First-principles data

At the r2SCAN+D3(BJ)-ATM level, monoclinic Mo10B5C (P2, no. 3) (dopants on nearby sites) (remark: doubtful: it includes the strain energy of another functional's geometry) shows a pair interaction energy (negative = attractive) of -0.369 eV.

According to r2SCAN+SOC, Ta6SbAs8P3 (P1) (close pair) (remark: doubtful: it includes the strain energy of another functional's geometry) has a pair interaction energy (negative = attractive) of -0.049 eV.

At the r2SCAN+SOC level, monoclinic Sn9Cu10Cd2Au3La6 (C2, no. 5) (dopants on nearby sites) (remark: doubtful: it includes the strain energy of another functional's geometry) shows a pair interaction energy (negative = attractive) of -0.167 eV.

According to vdW-DF-cx, triclinic Ga13Si2Al5B5As25 (P1, no. 1) (well-separated dopants) (remark: doubtful: it includes the strain energy of another functional's geometry) has a pair interaction energy (negative = attractive) of 0.242 eV.

According to DFT (LDA), monoclinic Sn2Hg2Ag4S5ClSe2 (Cm, no. 8) (well-separated dopants) (remark: doubtful: it includes the strain energy of another functional's geometry) has a pair interaction energy (negative = attractive) of -0.655 eV.

According to DFT (r2SCAN), cubic Pd7SiAl8 (Fd-3m, no. 227) (well-separated dopants) (remark: doubtful) has a pair interaction energy (negative = attractive) of 0.498 eV.

At the DFT (LDA) level, monoclinic La8Sb2Se5S (Cm, no. 8) (well-separated dopants) (remark: doubtful: it includes the strain energy of another functional's geometry) shows a pair interaction energy (negative = attractive) of 0.040 eV.

At the MACE-MPA-0+D3(BJ) (machine-learned potential) level, Bi3Sb3O3AsS5 (Cm) (close pair) (remark: doubtful: the cells may differ in a second way, such as a distortion that only some of them made, so their differences needn't come from the stated change) shows a pair interaction energy (negative = attractive) of -0.054 eV.

According to DFT (r2SCAN), triclinic Ga5NaS9 (P1, no. 1) (dopants on nearby sites) has a pair interaction energy (negative = attractive) of 0.593 eV.

According to DFT-PBEsol, trigonal Ga6In6PN9As2 (P3m1, no. 156) (intermediate pair configuration) has a pair interaction energy (negative = attractive) of -0.329 eV.

According to HISS, Na2H6N4C4O5F (Cm) (middle pair) (remark: doubtful: it includes the strain energy of another functional's geometry) has a pair interaction energy (negative = attractive) of -0.958 eV.

At the DFT (r2SCAN) level, Na9Li6Mg (Pm-3m) (far pair) (remark: doubtful: it includes the strain energy of another functional's geometry) shows a pair interaction energy (negative = attractive) of -0.064 eV.

At the hybrid DFT (HSE06) level, monoclinic Sn2Pb6Se2AsTe5 (Cm, no. 8) (well-separated dopants) (remark: doubtful: it includes the strain energy of another functional's geometry) shows a pair interaction energy (negative = attractive) of -0.211 eV.

According to PET-OMAD-S (machine-learned potential), monoclinic TaZr5AsN5 (Cm, no. 8) (dopants on nearby sites) has a pair interaction energy (negative = attractive) of -1.155 eV.

According to PET-OMAD-S (machine-learned potential), La6Pd9Au3Si2Sb10 (P2) (far pair) has a pair interaction energy (negative = attractive) of -0.319 eV.

At the DFT-PBEsol level, triclinic Zn4Ge4SiAs7 (P1, no. 1) (dopants on nearby sites) (remark: doubtful) shows a pair interaction energy (negative = attractive) of -0.057 eV.

At the GFN1-xTB (tight binding) level, rhombohedral PtTi7C5 (R-3m, no. 166) (intermediate pair configuration) (remark: doubtful: it includes the strain energy of another functional's geometry) shows a pair interaction energy (negative = attractive) of -0.932 eV.

According to r2SCAN+D3(BJ), In2Al9GeAs2Sb10 (Pm) (close pair) (remark: doubtful: the cell, or its vacuum, may be too small for this result) has a pair interaction energy (negative = attractive) of -0.075 eV.

According to hybrid DFT (HSE06), Be6Cd2Zn4Te11Br (Cm) (close pair) (remark: doubtful: it includes the strain energy of another functional's geometry) has a pair interaction energy (negative = attractive) of -0.911 eV.

At the EAM (force field) level, monoclinic AuCo7Fe2Ti2 (Cm, no. 8) (dopants on nearby sites) shows a pair interaction energy (negative = attractive) of 0.086 eV.

At the r2SCAN+SOC level, triclinic Al19MgMo4 (P1, no. 1) (intermediate pair configuration) (remark: doubtful: it includes the strain energy of another functional's geometry) shows a pair interaction energy (negative = attractive) of 0.207 eV.

At the SCAN+rVV10 level, Hf5CdSi4 (Imma) (far pair) (remark: doubtful: it includes the strain energy of another functional's geometry) shows a pair interaction energy (negative = attractive) of 0.466 eV.

According to HSE12s, monoclinic Ag5CdY3Sr6 (C2/m, no. 12) (well-separated dopants) (remark: doubtful: it includes the strain energy of another functional's geometry) has a pair interaction energy (negative = attractive) of -0.007 eV.

At the DFT-PBEsol level, orthorhombic Rh11CdTa4 (Amm2, no. 38) (dopants on nearby sites) (remark: doubtful) shows a pair interaction energy (negative = attractive) of -0.226 eV.